DFT results

compound; space group; case; functional; total magnetic moment per atom [μB per atom]
Co4ZrSrAs4; No. 12; alternating spin-up and spin-down (110) planes; DFT (PBEsol); 0.00
NiCoRu; No. 11; -; SCAN; 0.83
TaMn3Zn4; Cmmm; +1.5% biaxial strain in the (100) plane, other dimensions held; DFT (PBEsol); 1.00
MnFePd6; P4/mmm; -; vdW-DF; 1.09